Si(CH3)(OH)* → CH3* + SiOH* on Ru(0001) | rev-vdW-DF2 | r(C···Si) of the scissile bond in the transition structure 2.31 Å | ν‡ (magnitude of the imaginary frequency, fixed slab) 158 1/cm | net Bader charge of the adsorbate at the transition state 0.36 e | ZPE correction to the forward barrier -0.04 eV